DFT results

We ran r2SCAN meta-GGA on Y2Cl3I3 (P-6) (remark: doubtful: it relaxed to a cell whose proportions differ from the given one's by over 8%) and found that its cell volume per atom is 35.0 A^3/atom.